With RPBE, we obtain for Cu3Ge (P-6m2) a volume of 14.0 Å³/atom.
With CHGNet 0.3.0+D3(BJ) (machine-learned potential), we obtain for Rb<sub>2</sub>AgYCl<sub>6</sub> (Fm-3m) a volume of 29.4 Å³/atom.
With PET-OMAD-S (machine-learned potential), we obtain for zinc blende SnGe a volume of 28.5 Å³/atom.
With PET-MAD-S 1.6 (machine-learned potential), we obtain for BaSrMg<sub>4</sub>Bi<sub>4</sub> (P-3m1) a volume of 33.5 Å³/atom.
With PET-OMAD-S (machine-learned potential), we obtain for RuCoAl<sub>2</sub> (P2<sub>1</sub>) (+1.5% biaxial strain in the (100) plane) a volume of 13.0 Å³/atom.
With PET-OMAD-S (machine-learned potential), we obtain for CdZnSSe (P3m1) a volume of 23.5 Å³/atom.
With SevenNet-0 (machine-learned potential), we obtain for AuSn<sub>2</sub>Sb<sub>2</sub> (Aea2) (+2% biaxial strain in the (001) plane) a volume of 27.2 Å³/atom.
Calculations on MgSnP2 (P3m1) with DFT (PBE) yield a volume of 25.7 Å³/atom.